Simulation summary

According to r2SCAN, Al10Ru2Yb (space group Cmcm) has a mean Yb Bader volume of 15.9 Å³, a mean Ru Bader volume of 37.7 Å³ and a mean Al Bader volume of 11.7 Å³.
According to r2SCAN, YAsP4 (space group P2_1/m) has a mean Y Bader volume of 16.0 Å³, a mean As Bader volume of 25.5 Å³ and a mean P Bader volume of 21.3 Å³.
According to r2SCAN+U, HoMnO3 (space group Pnma) has a mean Ho Bader volume of 12.5 Å³, a mean Mn Bader volume of 7.7 Å³ and a mean O Bader volume of 12.0 Å³.
According to r2SCAN, AuIrBa2C (space group P4/mmm) has a mean Ba Bader volume of 26.2 Å³, a mean Ir Bader volume of 29.3 Å³, a mean Au Bader volume of 35.9 Å³ and a mean C Bader volume of 13.7 Å³.
At the r2SCAN level, Ga5CoMg (space group P4/mmm) shows a mean Mg Bader volume of 5.8 Å³, a mean Co Bader volume of 13.9 Å³ and a mean Ga Bader volume of 18.4 Å³.
At the r2SCAN level, AlMo2V3 (space group P4/mmm) shows a mean V Bader volume of 11.8 Å³, a mean Mo Bader volume of 18.4 Å³ and a mean Al Bader volume of 14.8 Å³.
According to r2SCAN, SnLaCa (space group I4/mmm) has a mean Ca Bader volume of 17.2 Å³, a mean La Bader volume of 28.7 Å³ and a mean Sn Bader volume of 50.5 Å³.
According to r2SCAN+U, V2O3F3 (space group P1) has a mean V Bader volume of 6.8 Å³, a mean O Bader volume of 14.8 Å³ and a mean F Bader volume of 13.5 Å³.
According to r2SCAN, TaAsO4 (space group Pnna) has a mean Ta Bader volume of 9.0 Å³, a mean As Bader volume of 15.8 Å³ and a mean O Bader volume of 13.8 Å³.
At the r2SCAN+rVV10 level, Cs3ICl2 (space group P-3m1) shows a mean Cs Bader volume of 40.7 Å³, a mean I Bader volume of 61.8 Å³ and a mean Cl Bader volume of 40.3 Å³.
According to r2SCAN, Ag2Mg4Ca (space group P4_2/mnm) has a mean Ca Bader volume of 16.6 Å³, a mean Mg Bader volume of 10.5 Å³ and a mean Ag Bader volume of 50.3 Å³.
At the r2SCAN level, BaGd2Sc2O7 (space group P42/mnm) shows a mean Ba Bader volume of 22.6 Å³, a mean Gd Bader volume of 14.9 Å³, a mean Sc Bader volume of 8.1 Å³ and a mean O Bader volume of 14.0 Å³.